First-principles data

With r2SCAN+SOC, we obtain for As(Sb) in ZrPd2Sb (P63/mmc) (on 1 of 8 sublattice sites) (remark: doubtful: it includes the strain energy of another functional's geometry) a substitution energy of 0.20 eV.

Calculations on the Ba3Cu2O5(010) surface (Immm) (slab thickness = 8.1 Å) with WC yield a D(E) averaged from about 0.2 eV below to about 0.2 eV above E_F of 0.698 states/eV per atom.

With PBEsol, we obtain for a (100) film of Ti2WB2 (about 9 Å thick (on the ordered crystal's own axes)) a calculated band gap of 0.00 eV.

With HSEsol, we obtain for a neutral As vacancy in Pd3As (P1) (32-atom cell) a D(E) averaged from about 0.4 eV below to about 0.4 eV above E_F of 0.368 states/eV per atom.

Calculations on Ge(Sn)[0] (site 2 of 2) in SnGeTe2 (Pm) (32-atom cell, μ_i = μ_i(pure element)) with PET-OMAD-S (machine-learned potential) yield an E_f of 0.36 eV.

With HSE06, we obtain for a sheet of Li2OsCl6 (R-3) (1 layer) an E_vac − E_VBM of 7.17 eV.

With TM, we obtain for OsIn3 (P42/mnm) a 50th-percentile optical transition energy of 2.802 eV.

Calculations on Ti(La)[0] in LaTi2Rh2 (I4/mmm) (25-atom cell, μ_i = μ_i(pure element)) with HSE06 (remark: doubtful: it includes the strain energy of another functional's geometry) yield an E_f of 2.19 eV.

Calculations on Au7Ag3 (C2/m) with PBEsol yield a D(E) averaged from about 0.4 eV below to about 0.4 eV above E_F of 0.265 states/eV per atom.

With HSE06+D3, we obtain for Bi2Sb4Se9 (P-1) a mass density of 6.412 g/cm³, a mean nearest-neighbour distance of 2.804 angstrom, a unit-cell parameter a of 7.024 angstrom, a b lattice parameter of 7.026 angstrom, a lattice parameter c of 10.07 angstrom and a mean nearest-neighbour (NN) distance of bismuth for a coordination number of 6 of 2.942 angstrom.

Calculations on the Pd4Sn(100) surface (Fdd2) (slab thickness = 7.2 Å) with PBEsol (remark: doubtful: the cells may differ in a second way, such as a distortion that only some of them made, so their differences needn't come from the stated change) yield a vacuum work function of 4.96 eV.

With r²SCAN, we obtain for RbLiH2Br4 (I222) an average volume per atom of 27.3 A^3/atom.

Calculations on WCoGe (P31m) with HSE06 yield a D(E) averaged from about 0.4 eV below to about 0.4 eV above E_F of 0.456 states/eV per atom, a spin polarisation in the vicinity of the Fermi level of -27.35 % and a maximum atom-resolved spin moment of 1.620 Bohr magnetons.

In experiments on bulk V (Im-3m), the band gap is 0 eV (a metal, no gap). Calculations on the V(001) surface (Fd-3m) (slab thickness = 6.3 Å) with r²SCAN yield a calculated band gap of 0.00 eV.

Calculations on V(O)[0] in Mg3ZnO4 (P-43m) (32-atom cell, μ_i = μ_i(pure element)) with SOGGA11 yield an E_f of 4.29 eV.

With GW (G₀W₀@r2SCAN), we obtain for the (010) surface of SrSnS2 (P21/m) (6.2 Å film) a calculated smallest valence-to-conduction band gap at the same k-point of 2.271 eV.

In experiments on Fe (Im-3m), the work function is 4.4 eV ((001) face, approximate value). Calculations on the A15 Fe(001) surface (slab thickness = 11.6 Å) with r2SCAN+rVV10 yield a vacuum work function of 3.84 eV.

With PBEsol+D3(BJ), we obtain for Ga substituting for Cd (site 4 of 6) in Cd6STe5 (P3m1) (1 in 18) (remark: doubtful: it includes the strain energy of another functional's geometry) a substitution energy of 0.58 eV.

Calculations on a neutral Pb vacancy (site 2 of 4) in Pb4Cd2Se3Te3 (Cm) (36-atom cell, from the pure elements) with r2SCAN+rVV10 yield an E_f of 1.81 eV.

Calculations on Sr2Ir3AgGa4 (P-4m2) with r²SCAN yield a unit-cell parameter a of 4.353 angstrom and a lattice parameter c of 10.30 angstrom.

With LDA, we obtain for a (010)-oriented film of Mg2NiGa3 (film thickness ~8 Å, plane indexed on the ordered lattice, Cd replacing the outermost Mg atoms) a vacuum work function of 4.29 eV.

Calculations on Au(Ni)[0] in Ni4AuS8 (F-43m) (26-atom cell, μ_i = μ_i(pure element)) with MS1 (remark: doubtful: it includes the strain energy of another functional's geometry) yield an E_f of 1.99 eV.

Calculations on Ge(Cu) in 2H-CuAlO2 (P63/mmc) (on 1 of 8 sublattice sites) with r²SCAN yield a unit-cell parameter a of 2.833 angstrom, a lattice parameter c of 11.48 angstrom, an average distance from the dopant site to its 2 nearest neighbors of 2.028 angstrom and a lattice volume change on a per-atom basis of 0.736 %.

Calculations on BaAs3 (C2/m) with HSE06 (remark: doubtful: it includes the strain energy of another functional's geometry) yield a ΔE_f of -0.75 eV/atom.